Formula & Space group & Functional & Remark & Result & lab value \\
\hline
cubic CoCu$_3$ & #225 & EAM (force field) & - & C$_{11}$ 120.6 GPa; C$_{12}$ 135.8 GPa; C$_{44}$ 86.85 GPa & - \\
rhombohedral KLiTa$_2$O$_6$ & #146 & SevenNet-0 (machine-learned potential) & - & C$_{11}$ 100.0 GPa; C$_{12}$ 77.01 GPa; C$_{13}$ 39.01 GPa; C$_{33}$ 201.1 GPa; C$_{44}$ -452.8 GPa & - \\
rhombohedral InCu$_3$O$_2$ & #166 & MACE-MPA-0 (machine-learned potential) & - & C$_{11}$ 59.48 GPa; C$_{12}$ 50.18 GPa; C$_{13}$ 29.76 GPa; C$_{33}$ 43.31 GPa; C$_{44}$ -4.94 GPa & - \\
AgBS2 & I-42d & PBEsol+D3 & - & C$_{11}$ 166.6 GPa; C$_{12}$ 98.07 GPa; C$_{13}$ 98.58 GPa; C$_{33}$ 124.2 GPa & - \\
rhombohedral LiSbTi$_2$O$_6$ & #146 & GGA-PBE & doubtful: the cell is unstable against strain in DFT & C$_{11}$ 165.6 GPa; C$_{12}$ 61.78 GPa; C$_{13}$ 14.98 GPa; C$_{33}$ 136.9 GPa; C$_{44}$ -14.94 GPa & - \\
trigonal Bi$_3$Se$_2$S & #164 & MACE-MPA-0 (machine-learned potential) & - & C$_{11}$ 59.60 GPa; C$_{12}$ 67.06 GPa; C$_{13}$ 39.53 GPa; C$_{33}$ 41.95 GPa; C$_{44}$ 26.46 GPa & - \\
tetragonal Pb$_2$MgMoO$_6$ & #87 & CHGNet 0.3.0 (machine-learned potential) & - & C$_{11}$ 149.7 GPa; C$_{12}$ 74.31 GPa; C$_{13}$ 87.52 GPa; C$_{33}$ 155.1 GPa; C$_{44}$ -3.67 GPa; ω$_{max}$(Γ) of the simulation cell 718.6 cm⁻¹ & - \\
rhombohedral CoAgAs$_4$ & #166 & MACE-MPA-0 (machine-learned potential) & - & C$_{11}$ 117.7 GPa; C$_{12}$ 82.76 GPa; C$_{13}$ 76.38 GPa; C$_{33}$ 119.8 GPa; C$_{44}$ 2.28 GPa & - \\
TaNbSe8I & I422 & MACE-MPA-0 (machine-learned potential) & - & C$_{11}$ 32.66 GPa; C$_{12}$ 25.44 GPa; C$_{13}$ 11.14 GPa; C$_{33}$ 92.70 GPa; C$_{44}$ -3.15 GPa; ω$_{max}$(Γ) of the simulation cell 261.9 cm⁻¹ & - \\
trigonal Pb$_3$HfZrTiO$_9$ & #156 & SevenNet-0 (machine-learned potential) & - & C$_{11}$ 194.9 GPa; C$_{12}$ 110.7 GPa; C$_{13}$ 68.21 GPa; C$_{33}$ 181.2 GPa; C$_{44}$ -30.74 GPa; ω$_{max}$(Γ) of the simulation cell 767.4 cm⁻¹ & - \\
tetragonal AgInSe$_2$ & #129 & PET-MAD-S 1.6 (machine-learned potential) & - & C$_{11}$ 84.63 GPa; C$_{12}$ 40.85 GPa; C$_{13}$ 41.33 GPa; C$_{33}$ 87.84 GPa; C$_{44}$ -5.53 GPa & - \\
bcc In & - & PET-OMat-S (machine-learned potential) & - & C$_{11}$ 43.30 GPa; C$_{12}$ 35.20 GPa; C$_{44}$ -0.10 GPa & - \\
tetragonal PtCuAl$_4$ & #123 & EAM (force field) & - & C$_{11}$ 71.22 GPa; C$_{12}$ 99.54 GPa; C$_{13}$ 69.74 GPa; C$_{33}$ 95.96 GPa; C$_{44}$ -12.53 GPa & - \\
tetragonal TiVO$_4$ & #119 & PET-OMat-S (machine-learned potential) & - & C$_{11}$ 109.3 GPa; C$_{12}$ 329.2 GPa; C$_{13}$ 128.8 GPa; C$_{33}$ 189.1 GPa; C$_{44}$ 45.16 GPa & - \\
B2 MgAg & - & EAM (force field) & - & C$_{11}$ 72.97 GPa; C$_{12}$ 76.48 GPa; C$_{44}$ 50.65 GPa & C11 = 85 GPa, C12 = 56.35 GPa (beta', single crystal, 300 K), C44 = 47.55 GPa (beta', single crystal, 300 K) \\
tetragonal FeCo$_2$Ni & #123 & GGA-PBEsol & - & C$_{11}$ 372.8 GPa; C$_{12}$ 112.7 GPa; C$_{13}$ 163.2 GPa; C$_{33}$ 297.9 GPa; C$_{44}$ 128.2 GPa & - \\